| crystal | space group | system | functional | remark | result |
|---|---|---|---|---|---|
| RhAg4 | I4/m | +2.4% uniaxial strain along [001] | MS0 | - | calculated band gap 0.0 eV |
| Ta3WMo2 | P4/mmm, no. 123 | - | GGA-PBEsol | - | resistivity at 300 K 5 μΩ cm |
| Nb2Se3Te | P-6m2 | - | PBEsol+DMFT | - | largest lasting moment of a d shell in the paramagnet 0.330 μB; largest instantaneous moment of a d shell 1.764 μB; mass enhancement of the quasiparticles 1.203 |
| vanadium ditelluride | P-6m2, no. 187 | biaxially strained by +2% in the (0001) plane | rVV10 | without LO-TO splitting | top optical phonon 265 cm⁻¹ |
| germanium antimonide | Fm-3m, no. 225 | - | LDA | - | volume 23 Å³ per atom |
| Cs2Na2Mg4SbAs3 | I4mm, no. 107 | biaxially strained by -1.2% in the (001) plane | GGA-PBEsol | - | energy relative to the unstrained cell 1.540 meV/atom; mean in-plane stress, positive in tension -0.704 GPa |
| In4Co4BiSb3 | P-43m, no. 215 | under uniaxial strain of +2% in the [110] direction, other dimensions fixed | OFR2 | - | density of states within about 0.4 eV of the Fermi level 0.810 states/eV per atom |
| CsHF | C2/m, no. 12 | - | PBEsol+D4 | - | energy of formation -1.8 eV per atom |
| NaCaP | F-43m, no. 216 | - | GGA-PBEsol | - | mean electronic relative permittivity 6.075; long-wavelength refractive index (mean over directions) 2.465; birefringence (extraordinary less ordinary index) 0.000 |
| BaHfS3 | Cmmm | - | LDA | doubtful: it includes the strain energy of another functional's geometry | energy of formation -1.9 eV per atom |
| Na2AlInH8 | Amm2, no. 38 | - | r²SCAN+D3(BJ)-ATM | - | static permittivity 7 |
| SrCaMgGa | F-43m, no. 216 | - | GGA-PBEsol | - | lattice constant a 7.689 Å; density 3.239 g/cm³; mean distance to the nearest neighbour 3.330 Å |